Calculated properties

r²SCAN ΔSCF on r²SCAN+rVV10 geometries run on clean m-HfO2(-111), O atom (in C9H21O3Ti; bonded to C and Ti, and to Hf of the surface; one of 2 alike) of the adsorbed product of the step Ti(OiPr)4 → Ti(OiPr)3* + OiPr*, surface coverage 0.76 nm⁻² (remark: not checked against measurements; the product may have lower forms) finished: O 1s XPS chemical shift vs. O bonded to C and Ti in gaseous Ti(O-i-Pr)4 = 0.57 eV, initial-state part of the O 1s shift (relative to O bonded to C and Ti in gaseous Ti(OiPr)4) = 1.66 eV, final-state (screening) part of the O 1s shift (relative to O bonded to C and Ti in gaseous Ti(OiPr)4) = -1.09 eV
PBEsol ΔSCF on r²SCAN+rVV10 geometries run on a-Si2N2O whose surface holds 1.7 NH2, 3.4 OH and 3.4 NH per nm², O atom (in CH3O3S, which has no bond to the surface; bonded to S; accepting an H bond from N, accepting an H bond from O; one of 3 alike) of reacted MeSO3H (split into CH3O3S (with no bond to the surface) and H (on N)), surface coverage 0.85 nm⁻² (remark: not checked against measurements; one small patch, and a learned potential made the glass; the surface is metastable, as it has a lower form; other products may be lower) finished: O 1s binding energy shift relative to O bonded to S in gas-phase methanesulfonic acid = -2.27 eV